Computed values

ZrTi2W in P4/mmm, #123; EAM (force field); G_Hill 57.66 GPa; Hill Young's modulus EH 154.0 GPa; C11 195.0 GPa; C12 140.3 GPa; C13 138.1 GPa; C33 181.8 GPa